rs-GaN with 16.7 cation% Zn and 16.7 cation% Ge, stress-free, one quasi-random Ga32Zn8Ge8N48 cell by LDA (remark: the same calculation in r2SCAN+rVV10 missed its lab check) => energy referenced to the wurtzite polymorph 784.8 meV per formula unit
MgZnO2 [Pmc2_1], interstitial Ag (Ag_i), an ordered alloy by r2SCAN with HSE06 band edges (remark: a lower state may be missing; an unsure finite-size correction; such peaks were too low in GaN) => free-to-bound emission peak (radiative electron capture, initial q = +2) 2.41 eV
gaseous H3PO3, name: phosphonic acid by binary-encounter-Bethe (BEB) theory on G0W0 levels//ωB97X-D3(BJ) (remark: not checked against measurements) => total electron impact ionisation cross-section at 12 eV 0.0277 Å², total electron impact ionisation cross-section at 15 eV 0.562 Å², total electron impact ionisation cross-section at 20 eV 2.07 Å², total electron impact ionisation cross-section at 30 eV 4.72 Å², total electron impact ionisation cross-section at 50 eV 7.36 Å², total electron impact ionisation cross-section at 70 eV 8.24 Å²
wolfram [Pm-3n], vacancy-mediated migration of Bi, on W's site, paired with a vacancy of W by r2SCAN (remark: not checked against measurements) => migration energy along [010] 4.05 eV, upper bound on the barrier to 3D long-range migration, E_m 4.09 eV, E_saddle,max (solute hops) − E_min (solute–vacancy pair) 2.75 eV, E_b(solute–vacancy), with E_b > 0 for attraction 1.81 eV
bixbyite-structured In2O3 (111) surface without adsorbates, etch step CCl4(g) → CCl3 (near the surface, with no covalent bond to it) + Cl (on 2 In), where the CCl3 is held as a cation (CCl4 breaking its C-Cl bond), 1.78 nm² cell by rev-vdW-DF2//r2SCAN+rVV10 (remark: not checked against measurements) => pre-reaction adsorption energy (negative = favorable) -0.72 eV, E(product) − E(separated reactants) -0.34 eV
single interstitial Pt atom in a-Ru50Ta50, relaxed from the largest voids, mean over sites by r2SCAN (remark: a learned potential made the glass) => q_Bader(Pt) at the lowest-barrier saddle point -1.28 e, atoms-in-molecules (AIM) volume of Pt at the saddle of the easiest diffusion jump 20.2 Å^3, magnetic moment of Pt at the saddle point of the jump with the lowest migration barrier 0 μB, NN distance of Pt (saddle point, lowest-barrier hop) 2.50 Å
hydroxylated m-HfO2(-111), OH_t = 2.3 nm⁻² and OH_br = 2.3 nm⁻² (t = terminal, br = bridging), reaction O-Hf(NMe2)3* + OH → O-Hf(NMe2)2(OH)* + NMe2 (ligand's substitution by a radical; following O-H* + Hf(NMe2)4 → O-Hf(NMe2)3* + HNMe2; the grafted Hf is bonded to two O of the surface), 1.31 nm² cell by RPBE//r2SCAN+rVV10 (remark: not checked against measurements) => reaction energy from separated reactants to separated products -2.57 eV
gas-phase dissociation W(CO)5(SMe2) → W(CO)4(SMe2) + CO by PBE0-D3(BJ)//ωB97X-D3(BJ) (remark: not checked against measurements) => bond dissociation energy at 0 K 1.91 eV
zinc-blende SiGe [F-43m], Cd on the Si site (CdSi), an ordered alloy, charge -1, spin 1/2, about Cs symmetry, nucleus: Ge with 4 Si at 2.40 to 2.41 Å, 3.79 Å from the atom with the most spin, mean of 2 alike by PBEsol on HSE06 geometries (remark: sensitive to the k-mesh) => N↑ − N↓ in the atom's Voronoi cell 0.028 electrons
diamond cubic Si [Fd-3m], Bi on Si's site next to Bi on Si's site, net spin 1 μB at charge +1 and 0 μB at charge 0 by HSE06 (remark: one charge is never the lowest (negative U); it has rearranged away from the named sites; the pair isn't bound at some charges; such values missed their lab check) => energy released on relaxing charge state +1 from the equilibrium geometry of charge state 0 to its own 0.36 eV
m-zirconium oxide, C–Sr complex (CO–SrZr), charge -1, spin 1/2, on the O site with 3 Zr at a mean 2.09 Å, about C1 symmetry by PBEsol on HSE06 geometries => spin population summed over all C atoms 0.63 electrons, spin population summed over all O atoms 0.25 electrons, spin population summed over all Sr atoms 0.00 electrons, spin population summed over all Zr atoms 0.12 electrons
carborundum [F-43m], P on C's site at the Si core of the Lomer edge dislocation, Burgers vector 1/2⟨110⟩, line along ⟨110⟩, glide plane (001), core structure: 5/7 ring, one defect per 12.3 Å of line by r2SCAN (remark: the crystal between the cell's cores is strongly sheared) => distance between phosphorus and its closest atom in the bulk, charge +1 2.15 Å, Löwdin charge of P in the bulk, charge state +1 -0.09 e
dication [Hf(C5H7O2)2(H2O)4]²⁺ in water, square antiprismatic, singlet, ligand bound by 4 carbonyl O; ligand, in any protonation state: acetylacetonate by B3LYP-D4/C-PCM with no outer waters => O–H bond length for the most positively charged H 0.972 Å, zero-point energy (ZPE) 849.3 kJ mol⁻¹, coordination number of hafnium 8
amorphous SiO_x (x = 1.5) in a supercell of composition Si44O66, one triplet O2 molecule, at one cell's bottleneck, in a ring of 10 Si and 9 O atoms, centred 2.49 Å from the nearest atom of the undisturbed glass, closest contact O to O 2.65 Å by r2SCAN+rVV10 (remark: the glass is a bond-switching model; the search can miss sites where the gas takes an electron or reacts) => length of the diffusive jump over the energy barrier 4.3 Å, maximum host-atom displacement between the endpoints of the migration step 0.1 Å, migration energy E_m for that individual jump from its shallower side, computed with coarser settings 0.06 eV, single-hop migration barrier from the deeper site (coarser settings) 0.20 eV
reaction Ir(CH2CHCHCH2)(Cp)* → Ir(CH2CHCCH2)(Cp)* + H* on Ir(211) precovered with 7.7 O per nm², 1.82 nm² cell by r2SCAN+rVV10//rev-vdW-DF2 (remark: the same calculation in rev-vdW-DF2 missed its lab check on clean surfaces' barriers; the barrier may be too high, as the path starts above the reactants' lowest state) => activation energy from the adsorbed reactant 1.44 eV, transition-state energy referenced to the vapor-phase reactant -1.60 eV
zircon-type hafnium(IV) silicate, B–F complex (BSi–FO), charge +1, spin 1/2, about Cs symmetry, nucleus: F with 2 Hf at 2.10 to 2.23 Å, 1 B at 2.23 Å and 1 O at 2.39 Å, part of the defect, 2.42 Å from the atom with the most spin by HSE06 => N↑ − N↓ in the atom's Voronoi cell -0.001 electrons
uncoated TiN(100) substrate, ordered monolayer of the carboxylic acid C12H24O3 (R-COOH → RCOO* + ½ H2, R = 11-hydroxyundecyl), 3.2 molecules per nm², 2 per cell by rev-vdW-DF2 (remark: this kind of calculation missed its lab check; such tilts were far too large) => average tail tilt angle from the surface normal 57 °
transition state in the aqueous oxidation of the Si-H bond of Si-H on the dimer of a nine-atom cage cut from Si(100) and capped with H (a cluster model of silicon) by H2SO5, 3 further explicit waters, etchant at 1 mol/L, its parts already together, one-step oxidation; at this point: Si-O forms, H-O forms, Si-H breaks, O-O breaks and H transfer by B3LYP-D4/C-PCM => length of the Si–H bond to the leaving group 1.590 Å, magnitude of the imaginary frequency ν‡ 799 cm-1, d(Si–O) of the forming bond 2.959 Å, forming bond–leaving group bond angle 8 °
a shorted capacitor of polar (Pca21) Hf0.5Zr0.5O2 (001) between Mo(110) electrodes, 8 cation planes thick, ordered alloy, bcc Mo strained to fit the film, abrupt single-domain model, polarization counted from cubic fluorite, with Al in place of the metal of the electrode's first plane at its top interface, polarized away from the top interface, at the interface that the polarization points toward by r2SCAN+rVV10 (remark: not checked against measurements; an electrode reconstructed; the film reconstructed here) => area-normalised count of contacts from film oxygen to electrode molybdenum 11.4 per nm², d_min(O_film–Mo_electrode) 2.12 Å, average O(film)–Mo(electrode) bond length 2.18 Å, area-normalised count of contacts from film hafnium to electrode molybdenum 13.9 per nm², d_min(Hf_film–Mo_electrode) 2.78 Å, average Hf(film)–Mo(electrode) bond length 3.27 Å
amorphous InGaZnO_x (In/Ga/Zn molar ratio 3/2/1), Ga atom (bonded to 5 O; 3.99 Å from the defect) at interstitial H (charge -1; as a hydroxyl; nearest metals Ga at 2.5 Å, In at 2.7 Å, In at 2.9 Å, In at 2.9 Å and In at 3.0 Å) by r2SCAN (remark: such values missed their lab check; a learned potential made the glass; it may ionize in a larger cell; metals trap two of the electrons, and in HSE06 such forms are almost never as stable as charge +1; includes a lasting rearrangement of the glass) => C_Q(⁷¹Ga) 17.8 MHz, η_Q 0.64
near-interface Ge vacancy in SiO2/Ge(001), 0.8 Å into the Ge from interface 1, at a site bonded to 2 Ge + 2 O by HSE06 (remark: one site in one model; a metastable level; a nearby site is lower; a lower state of another sort isn't counted; includes a wider rearrangement of the stack; the carrier is trapped on other atoms nearby; not converged with the cell's size; this method missed its lab check) => -1/-2 trap level above the germanium valence band edge 0.60 eV, E_CBM(Ge) − ε(-1/-2) 0.07 eV, -1/-2 CTL referenced to the VBM of amorphous SiO2 3.98 eV, depth of the (-1/-2) defect level below the conduction band edge of amorphous SiO2 3.49 eV
a free-standing (100) film of 8 cation layers cut from tetragonal (P42/nmc) Hf0.5Zr0.5O2, indexed on a 3.6 × 3.6 × 5.2 Å cell, Hf and Zr in alternate planes, with 1 H2O taken up on each face per 37 Å² cell by PBEsol on r2SCAN+rVV10 geometries (remark: not checked against measurements; it may have no barrier to the lower form; sensitive to the arrangement of H; only metastable) => absolute electrostatic potential energy difference between the vacuum regions on either side of the slab 0.00 eV
aluminium nitride, Ca–Zn complex (CaAl–ZnAl), charge +1, spin 3/2, about Cs symmetry, nucleus: N with 3 Al at 1.90 to 1.95 Å and 1 Ca at 2.22 Å, with the most spin, mean of 2 alike by HSE06 (remark: a state with opposed spins is lower; the ground state is unsure) => isotropic part of the nitrogen-14 hyperfine tensor 7.58 MHz, nitrogen-14 anisotropic hyperfine parameter (A∥ − a)/2 11.8 MHz, ¹⁴N nuclear quadrupole coupling constant 5.21 MHz, quadrupolar asymmetry parameter η_Q 0.01, N↑ − N↓ in the atom's Voronoi cell 0.747 electrons, atomic s spin population ρ_s (PAW sphere) 0.018 electrons
single interstitial Mo atom in a-ZrO2, charge +6, Fermi level at mid-gap, mean over cells' lowest sites by PBEsol on r2SCAN geometries (remark: not checked against measurements; a learned potential made the glass) => solution energy with respect to elemental bulk Mo 0.40 eV, dissolution energy with respect to a free Mo atom -6.72 eV
single Zn adatom on clean GaAs(110), unreacted with the surface by PBEsol (remark: the same calculation in r2SCAN+rVV10 missed its lab check) => energy gain on adsorption of an isolated atom, E(slab) + E(free atom) − E(adatom/slab) 0.97 eV
indium monophosphide, S–vacancy complex (SP–VIn), charge 0, spin 1, about Cs symmetry by PBEsol on HSE06 geometries (remark: the ground state is unsure) => spin population summed over all In atoms 0.13 electrons, spin population summed over all P atoms 1.86 electrons, spin population summed over all S atoms 0.01 electrons
bare Mo(110), gain peak (mostly the C-H stretch of CH2 bonded to three Mo) in the infrared difference spectrum (after less before, reacting groups only, field normal to the surface, 20 cm-1 line width) of the step Me* → CH2* + H* (earlier: Me is adsorbed alone), 1.1 nm² cell by r2SCAN+rVV10 (remark: such values missed their lab check in r2SCAN+rVV10; the product may have lower forms) => wave number (harmonic) 3035 cm-1
zircon-type ZrSiO4, P–vacancy complex (PSi–VZr), charge 0, spin 1/2, about C1 symmetry, nucleus: O with 1 Si at 1.70 Å and 1 Zr at 2.38 Å, with the most spin by DD-PBE0 on HSE06 geometries (remark: this charge is never the stable one) => ¹⁷O Fermi contact term -40.9 MHz, axial component of the ¹⁷O hyperfine tensor, (A∥ − A_iso)/2 -132 MHz, nuclear quadrupole coupling constant of ¹⁷O -15.0 MHz, N↑ − N↓ in the atom's Voronoi cell 0.897 electrons
gaseous LaCl3(thf), name: trichloro(tetrahydrofuran)lanthanum by binary-encounter-Bethe (BEB) theory on G0W0 levels//ωB97X-D3(BJ) (remark: not checked against measurements) => total electron impact ionisation cross-section at 100 eV 26.9 Å², total electron impact ionisation cross-section at 200 eV 21.0 Å², total electron impact ionisation cross-section at 500 eV 12.2 Å², total electron impact ionisation cross-section at 1000 eV 7.33 Å²
gas-phase dissociation Zr(NMe2)3(O2CH) → Zr(NMe2)2(O2CH) + NMe2 by ωB97M-V//ωB97X-D3(BJ) (remark: not checked against measurements) => bond dissociation energy at 0 K 3.77 eV
amorphous InGaZnO_x (In/Ga/Zn molar ratio 1/4/1), O atom (neighbours Ga at 1.92 Å (which has 4 O), Zn at 1.95 Å (4 O), Ga at 2.00 Å (5 O), Ga at 2.01 Å (4 O); 2.87 Å from the defect) at an O vacancy (charge 0; the missing O was bonded to 2 Ga; nearest metals Ga at 1.7 Å, Ga at 1.7 Å, Zn at 2.7 Å, Ga at 2.9 Å and Zn at 3.1 Å), 1 eV broadening, energy scale calibrated to ZnO's measured peak by r2SCAN with half a core hole (remark: such values missed their lab check; a learned potential made the glass) => O K-edge onset energy (σ = 0.25 Mb) 532.72 eV, center of mass of the O K-edge XAS spectrum between 528 and 548 eV 539.44 eV, location of the 1st of 2 maxima in the O K-edge absorption cross-section 535.1 eV, absorption peak position E_peak at the O K edge (peak 2 of 2) 539.8 eV
gaseous Ir(C2H4)(CO), name: carbonyl(ethylene)iridium by binary-encounter-Bethe (BEB) theory on G0W0 levels//ωB97X-D3(BJ) (remark: not checked against measurements) => rate coefficient for ionization by electron impact (Maxwell–Boltzmann distribution, k_BT_e = 2 eV) 1.1e-15 m³/s, rate coefficient for ionization by electron impact (Maxwell–Boltzmann distribution, k_BT_e = 3 eV) 6.2e-15 m³/s, rate coefficient for ionization by electron impact (Maxwell–Boltzmann distribution, k_BT_e = 5 eV) 3.1e-14 m³/s, rate coefficient for ionization by electron impact (Maxwell–Boltzmann distribution, k_BT_e = 10 eV) 1.3e-13 m³/s